DFT results

Within rev-vdW-DF2//r²SCAN+rVV10, GaBr3 adsorbed on silanol-terminated α-cristobalite SiO2(101), 4.9 single (non-geminal) silanols per nm² (undissociated, 0.61 molecules/nm²) (remark: the same calculation in r2SCAN+rVV10 missed its lab check; counts from the monomer, though the vapour can be largely dimers) is found to have an E_slab+ads − E_slab − E_ads,free of -1.02 eV.
Within rev-vdW-DF2, the MoOI3 adsorbate on the Si termination of hexagonal MoSi2(10-11) (remark: this method missed its lab check; the surface itself rearranges) is found to have a chemisorption or physisorption energy (negative if bound) of -3.72 eV and a formation energy relative to Mo(s), HI(g), H2O(g) and H2(g) of -4.46 eV.